Formula; Symmetry; Case; Functional; Remark; Result
amorphous In-Ga-Zn-O (In:Ga:Zn = 1:3:6); -; "Ga atom (neighbours O at 1.79, 1.83, 1.84 and 1.91 Å; nearest metal Ga at 3.03 Å), defect-free, melt-quenched sample 3"; LAK ΔSCF on r2SCAN geometries; "not checked against measurements; a learned potential made the glass"; Ga 2p chemical shift in binding energy, referenced to the average of all Ga sites in the defect-free film -0.15 eV
gas-phase dissociative ionization e⁻ + Ni(CO)3(NCMe) → Ni(CO)3 + MeCN⁺ + 2 e⁻; -; NCMe: acetonitrile; PBE0-D3(BJ)//ωB97X-D3(BJ); "not checked against measurements; the double hybrid and the other functionals disagree"; thermodynamic threshold energy at 0 K 12.39 eV
pair of neutral Rb and Pb atoms in vacuum; -; lowest electronic state found, relative to the separated-atom limit; scalar-relativistic Hartree-Fock; "not checked against measurements; lacks spin-orbit coupling, which matters here"; "V(r = 1.1 Å) 187.5 eV; V(r = 1.2 Å) 127.4 eV; V(r = 1.3 Å) 88.35 eV; V(r = 1.4 Å) 62.24 eV; V(r = 1.5 Å) 44.35 eV; V(r = 1.6 Å) 31.90 eV"
the aqueous cleavage of the Si-N bond of Si(OH)3-NH2 (a cluster model of silicon nitride) by acid hydrolysis with H3O⁺; -; 6 further explicit waters, etchant at 1 mol/L, associative path; B3LYP-D4/C-PCM; "this method missed its lab check; ωB97M-V's Si-N barriers are far below those from measured etch rates"; Gibbs free energy at 25 °C of the upper point relative to the lower point (points taken from the ωB97M-V barrier) 19.4 kJ/mol
amorphous In-Ga-Zn oxide (In:Ga:Zn = 4:2:3); -; Ga atom (bonded to 4 O at 1.83 to 1.88 Å), defect-free, quenched sample 3; r2SCAN; "such values missed their lab check; a learned potential made the glass"; "⁷¹Ga C_Q -12.2 MHz; quadrupolar asymmetry 0.51"
hydroxylated monoclinic HfO2(-111), with 2.3 terminal OH, 2.3 bridging OH and 2.3 H2O per nm²; -; reaction O-H* + SiMe3(NMe2) → O-SiMe3* + HNMe2 (first ligand exchange), A_cell = 1.31 nm²; HSE06-D3(BJ)//r2SCAN+rVV10; "not checked against measurements; includes a rearrangement after desorption; the by-product is still bonded"; E_des of the gas-phase product -0.35 eV
dissociative electron attachment to gas-phase GaHF₂ yielding GaHF⁻ + F; -; -; r2SCAN-D4//ωB97X-D3(BJ); not checked against measurements; thermodynamic threshold energy at 0 K 3.77 eV
process HF + GeH(GeH₃)₃ → GeF(GeH₃)₃ + H₂ in the aqueous phase; -; 1 mol dm⁻³ in pure water, undissociated forms, no explicit solvent; PBE0-D3(BJ)/SMD//B3LYP-D4; "checked against only a few measurements; the continuum hydrates HF too weakly"; Gibbs free energy of reaction at 25 °C -15.7 kJ/mol
α-cristobalite SiO2(101) with 4.9 Si-H per nm²; -; HfCl4 adsorbed, 1.63 nm² cell; rev-vdW-DF2//r2SCAN+rVV10; not checked against measurements; molecular adsorption energy, E(surface + molecule) − E(surface) − E(molecule) -0.33 eV
W(110) (clean surface); -; ordered monolayer of the thiol C11H24OS (R-SH → RS* + ½ H2, R = 11-hydroxyundecyl), molecules packed at 4.72 per nm², 1 to a cell; BEEF-vdW on rev-vdW-DF2 geometries; "this kind of calculation missed its lab check; such changes were mostly too negative"; work function shift ΔΦ on coating -2.84 eV
carbon; Fd-3m, no. 227; Pd_C center, Δμ_i = 0 for all elements, relative to the elemental phases; HSE06; "a hybrid suits this metal reservoir poorly; not checked against measurements"; "defect formation enthalpy with the Fermi energy at midgap 12.04 eV; energetically most favorable charge state, Fermi level halfway between VBM and CBM 0.00 e; defect formation energy at the valence band maximum (q = +2) 8.77 eV; defect formation energy at the valence band maximum (q = +1) 9.77 eV; defect formation energy at the valence band maximum (q = 0) 12.04 eV; defect formation energy at the valence band maximum (q = -1) 15.42 eV"
gas-phase reaction Al(CH3CH(CH3)O)(CH3)2 + cyclo[OSiH2OSiH2] → Al(OSiH2OSiH2OCH(CH3)2)(CH3)2; -; "second reactant: a molecular model of a siloxane ring of two Si; surface modeled: silica"; ωB97X-D3(BJ); -; "d(Al-O) for the reacting bond of reactant 1 1.70 Å; MBO(Al–O) for the reacting bond in the first reactant 1.14; q(Al) (Hirshfeld, reactant 1) 0.61 e; r(Si-O) for the reacting bond of reactant 2 1.68 Å; Mayer bond order of the reacting Si-O bond in the second reactant 1.06; partial atomic charge (Hirshfeld) on the reacting silicon of the second reactant 0.5 e"
elementary step H₂* → 2H* on Ir(111) with an I precoverage of 6.8 × 10¹⁴ atoms/cm²; -; slab cell with a surface area of 1.03 nm²; r2SCAN+rVV10//rev-vdW-DF2; "the same calculation in rev-vdW-DF2 missed its lab check on clean surfaces' barriers; getting through the layer probably has a higher barrier; no saddle was found on the path; the clean surface's value is doubtful; it binds differently on the clean surface"; E_top − E_top(clean surface) for the proposed reaction path, both vs. gas phase 0.10 eV
gas-phase dissociation Rh(NMe2)⁻ → Rh + NMe2⁻; -; -; ωB97M-V//ωB97X-D3(BJ); "not checked against measurements; spin-contaminated; a ground state's spin is unsure; an atom's spin-orbit lowering may be too small"; D(0 K) 2.45 eV
gaseous TiCp(NMe2); -; name: (cyclopentadienyl)(dimethylamido)titanium; ωB97M-V//ωB97X-D3(BJ); "a ground state's spin is unsure; more diffuse functions might bind the anion more"; "Ti 3d character of the excess-electron orbital in the relaxed anion 87 %; C 2p character of the excess-electron orbital in the relaxed anion 10 %; RMS orbital radius of the additional electron in the relaxed negative ion 1.5 Å"
PCl₃(ads) on bare α-phase Al₂O₃(0001); -; molecularly adsorbed at 0.73 per nm²; HSE06-D3//r2SCAN+rVV10; "not checked against measurements; at best metastable, as a reacted form is lower in r2SCAN+rVV10"; E_ad (negative values indicate attraction to the surface) -1.02 eV
Te-substituted Pca2₁ HfO₂, 6.25% of cation sites; -; zero stress, single Hf₃₀Te₂O₆₄ SQS, single domain, axis 1 ∥ long axis, axis 3 ∥ P (fluorite reference); LDA; not checked against measurements; "piezoelectric stress constant e33 -1.19 C/m2; piezoelectric stress constant e31 -1.37 C/m2; piezoelectric stress constant e32 -1.25 C/m2; piezoelectric stress constant e15 -0.21 C/m2; piezoelectric stress constant e24 0.64 C/m2"
amorphous In-Ga-Zn-O (In:Ga:Zn = 2:1:1); -; "In atom (neighbours O at 2.18, 2.21, 2.27, 2.32, 2.34 and 2.45 Å; nearest metal Zn at 3.03 Å; 4.38 Å from the defect) at an O vacancy (charge +1; the missing O was bonded to 1 In and 2 Ga; nearest metals Ga at 1.8 Å, In at 2.0 Å, Ga at 2.2 Å, Zn at 3.4 Å and In at 3.6 Å)"; r2SCAN; "a learned potential made the glass; this form is never the stable one in HSE06"; "s-channel spin population in the atom's projector augmented-wave sphere 0.004 electrons; p-orbital spin population in the atom's PAW sphere 0.001 electrons; d spin density integrated over the atom's PAW sphere 0.000 electrons"
adsorbate-free Mo (110) facet; -; C atom (bonded to H, O and C, and to Mo of the surface) of intact adsorbed benzaldehyde, at a coverage of 0.89/nm²; r2SCAN ΔSCF on r2SCAN+rVV10 geometries; its lab check passed, but had no case like this; Fermi-referenced C 1s XPS binding energy calibrated to a single measured peak 285.72 eV
CoAl; Pm-3m; free-standing 1.22 nm thick (111) film, 15 atomic layers, both faces Al-terminated; PBEsol; -; "relaxed interlayer spacing d_1,2 (layers numbered from the top) 0.882 Å; relaxed interlayer spacing d_2,3 (layers numbered from the top) 0.651 Å; relaxed interlayer spacing d_3,4 (layers numbered from the top) 0.934 Å"
HCO* → CH* + O* on Rh(111) precovered with 4.0 CHC/nm²; -; slab cell with a surface area of 1.01 nm²; r2SCAN+rVV10//rev-vdW-DF2; "the same calculation in rev-vdW-DF2 missed its lab check on clean surfaces' barriers; the surface itself rearranges; the layer rearranges into a lower form than its reference; counts from the reactant's rearranged layer; the slab's lower magnetic state isn't used"; forward barrier E_a,fwd, referenced to the adsorbed reactant 1.66 eV
m-zirconium dioxide; -; Co_Zr center, net spin moment: 4 μB for charge +1, 5 μB for charge 0; DD-r2SCAN; "the same atoms are lower as another defect; the spin is unsure; such values missed their lab check"; vertical photoluminescence energy for electron capture at charge +1 4.15 eV
copper; Fm-3m, no. 225; O adatom on the (111) surface, O at the A-type step, bound to 2 step-edge and 2 step-foot Cu atoms, unreconstructed vicinal (557) surface, terrace width 12.4 Å, one O per 7.6 Å of step length; RPBE on rescaled PBEsol geometries; not checked against measurements; energy relative to the most stable terrace site -0.07 eV
fluorinated (111) facet of bixbyite Y₂O₃ carrying 3.1 F per square nanometre; -; reaction Y(CH3)2* + F* → Y vacancy + YF(CH3)2(g) at a top Y atom (originally bonded to 3 O and 3 F), 1.94 nm² slab cell; HSE06-D3(BJ)//r2SCAN+rVV10; "not checked against measurements; a state may be metastable"; energy change on desorption of the etch product 8.03 eV
one Sb atom on free-standing monolayer 1H-WSe2 with one Se vacancy in the upper face; -; -; rev-vdW-DF2 on r2SCAN+rVV10 geometries; not checked against measurements; "permeation barrier through the sheet from the upper side, relative to the adsorption site where the atom lands 6.27 eV; E_a for penetration of the sheet from below, from the landing site 3.20 eV"
CH3C(CH3)NH adsorbed on Co/Si-terminated CoSi(100); -; -; rev-vdW-DF2; this method missed its lab check on binding energies; "adsorption free energy in the harmonic approximation at 200 °C and 10 Pa -0.30 eV; adsorption free energy in the harmonic approximation at 300 °C and 10 Pa -0.01 eV; adsorption free energy in the harmonic approximation at 400 °C and 10 Pa 0.27 eV"
low-density a-InGaZnO₄ (ρ = 4.75 g/cm³); -; In atom (bonded to 5 O at 2.04 to 2.34 Å), defect-free, melt-quenched sample 6; r2SCAN with semicore states; "such values missed their lab check, which had only other elements; a learned potential made the glass; the sign means little, as η is near 1"; C_Q (e²qQ/h) of ¹¹⁵In 229 MHz
first-order saddle point on the gas-phase ligand-exchange pathway from SiCl(CH₃)₃ + AlH₃ to SiHCl(CH₃)₂ + AlH₂(CH₃); -; on the singlet potential energy surface; ωB97X-D3(BJ); -; "r_Al–C (forming bond) 2.03 Å; Mayer bond order of the developing aluminum–carbon bond 0.73"
a shorted capacitor of polar (Pca21) Hf0.5Zr0.5O2 (001) between O-ended RuO2(100) electrodes; -; 4 cation planes thick, ordered alloy, rutile RuO2 strained to fit the film, abrupt single-domain model, polarization counted from cubic fluorite, polarity named as it started, at the interface that the polarization points away from; r2SCAN+rVV10; "not checked against measurements; the film distorted out of its phase; the film reconstructed here"; "surface density of contacts between the film's O and the electrode's Ru 7.6 per nm²; minimum d(O–Ru) across the interface (film O, electrode Ru) 1.85 Å; avg. contact length, film O to electrode Ru 1.96 Å; surface density of contacts between the film's Hf and the electrode's O 6.3 per nm²; minimum d(Hf–O) across the interface (film Hf, electrode O) 2.07 Å; avg. contact length, film Hf to electrode O 2.31 Å"
SiH₃⁺ + Sn(SiH₃)₂ + 2e⁻ fragmentation channel of gas-phase Sn(SiH₃)₃ under electron impact; -; -; r2SCAN-D4//ωB97X-D3(BJ); not checked against measurements; thermodynamic threshold energy at 0 K 10.32 eV
clean (010) facet of β-Ga₂O₃; -; reaction Ga* + BF3(g) → [1 B in Ga's place]* + GaF3(g) at a top Ga atom (originally bonded to 3 O), 1.37 nm² slab cell; HSE06-D3(BJ)//r2SCAN+rVV10; "not checked against measurements; the surface is metastable, as it has a lower form"; ΔE_rxn of the conversion 0.76 eV
silicon-I; -; Sn_Si-N_Si associate, charge 0, spin 1/2, about C3v symmetry, nucleus: Si with 1 N at 1.87 Å and 3 Si at 2.36 to 2.43 Å, 3.61 Å from the atom with the most spin, mean of 3 alike; DD-PBE0 on HSE06 geometries; -; spin-up minus spin-down electron count in the atom's Voronoi cell 0.032 electrons